| Formula | System | Functional | Remark | Result |
|---|---|---|---|---|
| a-InGaZnO4 cooled at a rate of 3 × 10¹² K/s | O atom (neighbours Ga at 1.87 Å (which has 4 O), Ga at 1.91 Å (5 O), Zn at 2.15 Å (4 O), Zn at 2.24 Å (3 O); 3.17 Å from the defect) at an O vacancy (charge 0; the missing O was bonded to 1 Ga and 3 Zn; nearest metals Ga at 1.6 Å, Zn at 1.8 Å, Zn at 1.8 Å, Zn at 3.1 Å and Ga at 3.4 Å), broadening width 1 eV, energies corrected to reproduce the experimental peak in ZnO | LAK with a full core hole on r2SCAN geometries | not checked against measurements; a learned potential made the glass | peak absorption cross section at the oxygen K edge (1st peak out of 3) 1.36 Mb; O K-edge XANES peak height (absolute cross section, 2nd of 3 peaks) 0.99 Mb; O K-edge absorption cross section at the 3rd of 3 peaks 0.34 Mb |
| amorphous multicomponent oxide with In, Ga and Zn cations in a mole ratio of 4:1:1 | O atom (neighbours Zn at 2.02 Å (which has 5 O), In at 2.15 Å (6 O), In at 2.17 Å (6 O), In at 2.20 Å (5 O)), defect-free, quenched sample 4, rearranged to a lower-energy structure, broadened by 1 eV, energy axis aligned to the experimental ZnO peak | LAK with a full core hole on r2SCAN geometries | not checked against measurements; a learned potential made the glass | peak absorption cross section at the oxygen K edge (1st peak out of 2) 1.00 Mb; O K-edge XANES peak height (absolute cross section, 2nd of 2 peaks) 0.86 Mb |
| Ga2O3 with an amorphous structure | O atom (neighbours Ga at 1.83 Å (which has 4 O), Ga at 1.92 Å (5 O), Ga at 1.93 Å (4 O)), quenched structure 2, no defects, broadening of 1 eV, energy axis shifted so the ZnO peak matches experiment | r2SCAN with a full core hole | not checked against measurements; a learned potential made the glass | peak absorption cross section at the oxygen K edge (1st peak out of 4) 1.23 Mb; O K-edge XANES peak height (absolute cross section, 2nd of 4 peaks) 0.88 Mb; O K-edge absorption cross section at the 3rd of 4 peaks 1.05 Mb; absolute height of the 4th of 4 oxygen K-edge XAS peaks 0.53 Mb |
| amorphous multicomponent oxide with In, Ga and Zn cations in a mole ratio of 10:1:1 | O atom (neighbours In at 2.03 Å (which has 4 O), In at 2.15 Å (5 O), In at 2.36 Å (6 O); 1.37 Å from the defect) at an O vacancy (charge +2; the missing O was bonded to 3 In; nearest metals In at 2.1 Å, In at 2.3 Å, In at 2.5 Å, In at 2.9 Å and In at 3.4 Å), broadening width 1 eV, energies corrected to reproduce the experimental peak in ZnO | r2SCAN with half a core hole | not checked against measurements; a learned potential made the glass | peak absorption cross section at the oxygen K edge (1st peak out of 2) 1.21 Mb; O K-edge XANES peak height (absolute cross section, 2nd of 2 peaks) 0.50 Mb |
| amorphous multicomponent oxide with In, Ga and Zn cations in a mole ratio of 3:1:2 | O atom (of a hydroxyl; neighbours Zn at 2.07 Å (which has 4 O), In at 2.12 Å (5 O); H at 0.981 Å; 0.98 Å from the defect) at interstitial H (charge +1; as a hydroxyl; nearest metals Zn at 2.4 Å, In at 2.7 Å, In at 2.7 Å, In at 2.7 Å and Ga at 3.4 Å), broadening width 1 eV, energies corrected to reproduce the experimental peak in ZnO | LAK with a full core hole on r2SCAN geometries | not checked against measurements; a learned potential made the glass | peak absorption cross section at the oxygen K edge (1st peak out of 3) 0.91 Mb; O K-edge XANES peak height (absolute cross section, 2nd of 3 peaks) 1.40 Mb; O K-edge absorption cross section at the 3rd of 3 peaks 0.49 Mb |
| amorphous In-Ga-Zn oxide (In:Ga:Zn = 2:1:1) | O atom (neighbours Ga at 2.03 Å (which has 5 O), In at 2.03 Å (4 O), In at 2.14 Å (5 O), In at 2.39 Å (7 O); 2.75 Å from the defect) at an O vacancy (charge +2; the missing O was bonded to 3 In and 1 Zn; nearest metals In at 2.4 Å, Zn at 2.5 Å, In at 2.6 Å, In at 2.6 Å and In at 3.4 Å), 1 eV broadening, energy scale calibrated to ZnO's measured peak | LAK with a full core hole on r2SCAN geometries | not checked against measurements; a learned potential made the glass | peak absorption cross section at the oxygen K edge (1st peak out of 3) 0.66 Mb; O K-edge XANES peak height (absolute cross section, 2nd of 3 peaks) 0.73 Mb; O K-edge absorption cross section at the 3rd of 3 peaks 0.76 Mb |
| amorphous multicomponent oxide with In, Ga and Zn cations in a mole ratio of 2:1:2 | O atom (neighbours Ga at 1.82 Å (which has 4 O), Zn at 1.88 Å (4 O), In at 2.13 Å (6 O)), quenched structure 2, no defects, broadening of 1 eV, energy axis shifted so the ZnO peak matches experiment | LAK with a full core hole on r2SCAN geometries | not checked against measurements; a learned potential made the glass | peak absorption cross section at the oxygen K edge (1st peak out of 2) 1.10 Mb; O K-edge XANES peak height (absolute cross section, 2nd of 2 peaks) 0.99 Mb |
| amorphous multicomponent oxide with In, Ga and Zn cations in a mole ratio of 3:1:1 | O atom (neighbours Zn at 1.92 Å (which has 4 O), Zn at 1.94 Å (4 O), Zn at 1.96 Å (4 O), In at 2.17 Å (6 O); 2.98 Å from the defect) at an O vacancy (charge 0; the missing O was bonded to 2 In and 2 Zn; nearest metals In at 1.7 Å, Zn at 2.1 Å, In at 2.2 Å, Zn at 2.6 Å and Ga at 3.2 Å), broadening width 1 eV, energies corrected to reproduce the experimental peak in ZnO | r2SCAN with a full core hole | not checked against measurements; a learned potential made the glass | peak absorption cross section at the oxygen K edge (1st peak out of 2) 1.14 Mb; O K-edge XANES peak height (absolute cross section, 2nd of 2 peaks) 0.41 Mb |